First-principles data

With RPBE on rescaled r2SCAN geometries, we obtain for the Al-F complex formed by replacing two Cu atoms with one Al and one F in Cu (Fm-3m) (supercell size: 108 sites) (remark: not checked against measurements; only an order of magnitude, with no vibrational entropy) a base-10 logarithm of the mass-action constant for pair formation at 100 °C (dilute solution, concentrations per host atom) of 6.3 and a base-10 logarithm of the mass-action constant for pair formation at 400 °C (dilute solution, concentrations per host atom) of 3.4.
With RPBE on rescaled r2SCAN geometries, we obtain for the H-O interstitial pair in Al (Fm-3m) (supercell size: 108 sites) (remark: not checked against measurements; takes r2SCAN's k-mesh correction, which is too large for this functional; only an order of magnitude, with no vibrational entropy) a base-10 logarithm of the mass-action constant for pair formation at 100 °C (dilute solution, concentrations per host atom) of 2.1 and a base-10 logarithm of the mass-action constant for pair formation at 400 °C (dilute solution, concentrations per host atom) of 1.6.